Computed values

[r2SCAN] Ba3Sn2O7 (I4/mmm): K_0 = 125 GPa
[r2SCAN] β-lithium metatitanate (C2/c): K_0 = 119 GPa
[r2SCAN] Ca2Ni3CuP4 (P-4m2): K_0 = 120 GPa
[r2SCAN] LaCuO3 (R-3c): K_0 = 176 GPa
[r²SCAN+rVV10] C12H24Cl2CuMn2N4O8 (P-1): K_0 = 19 GPa
[r2SCAN] BiCu2S3 (Fdd2): K_0 = 57 GPa
[r2SCAN] W2RhB2 (Immm): K_0 = 339 GPa
[r²SCAN+rVV10] AuInTe2 (I-42m): K_0 = 23 GPa
[r2SCAN] SrVRuAs2 (I-4m2): K_0 = 77 GPa
[r2SCAN] Ca7Mg6Si14 (P6/mmm): K_0 = 55 GPa
[r²SCAN+rVV10] Ag3SnTe4 (I-42m): K_0 = 47 GPa
[r2SCAN] ScTiCu4ZnGa (P4/mmm): K_0 = 131 GPa
[r2SCAN] Pd8Ga (I4/mmm): K_0 = 183 GPa
[r2SCAN] Zr5Ti (P-62m): K_0 = 97 GPa
[r2SCAN] rhombohedral potassium niobate (R3m): K_0 = 124 GPa [experiment: KNbO3 (perovskite, Amm2): bulk modulus 138 GPa]
[r2SCAN] Zr2FePd (P4/mmm): K_0 = 131 GPa